tetragonal perovskite SnTiO3 (P4mm) | LDA | direction-averaged optical dielectric constant: 6.808 | polarization-averaged long-wavelength refractive index: 2.609
Rb4SSe (R-3m) | r2SCAN | mass density: 3.035 g/cm³ | mean NN distance: 3.390 Å | a-axis length: 5.595 Å | c-axis lattice parameter: 27.42 Å | average distance from the Rb site to the atoms in its nearest-neighbour shell: 3.638 Å
Sr2ScSbO6 (I4/m), +1.6% biaxial strain in the (110) plane | DD-r2SCANH | computed bandgap: 6.62 eV
CaCuSi3 (I4mm) | r2SCAN | a-axis length: 4.160 Å | c-axis lattice parameter: 9.715 Å | mass density: 3.712 g/cm³ | mean NN distance: 2.516 Å
Al7P5As2 (R3m) | PET-OMat-S (machine-learned potential) | E_f: -0.58 eV/atom
ZnIn3PTe3Se (P1) | BEEF-vdW | E_f: -0.38 eV/atom
ScZrCu2 (P4mm) | MACE-MPA-0 (machine-learned potential) | bulk modulus B: 92 GPa
ScTeSe (Cm) | r2SCAN | DOS within ~0.2 eV of EF: 0.311 states/eV per atom
yttrium orthoniobate (P2/c) | r2SCAN+D3(BJ) | E_f: -3.49 eV/atom
MgGa2HfO6 (R3) | HSE06 | average volume per atom: 10.5 Å³/atom
CdSn2I6 (C2/m), +0.5% uniaxial strain along [100] | r2SCAN+rVV10 | maximum first-shell bond length around cadmium: 3.033 Å | mean lateral strain ε_lat: -0.127 %
ScHBrI (R3m) | r2SCAN+D3(BJ) | lowest optical phonon frequency at Γ (imaginary shown as negative): 90.14 cm^-1